crystal & space group & functional & states at the Fermi level [per eV per atom] \\
\hline
AsMnZr & I4/mmm, #139 & r²SCAN & 0.43 \\
MoZn & P2$_{1}$/m, #11 & r²SCAN & 0.40 \\
Ag$_{5}$AuZn$_{4}$ & C2/m, #12 & r²SCAN & 0.25 \\
Cu3AmS3 & P-31m & r²SCAN & 0.51 \\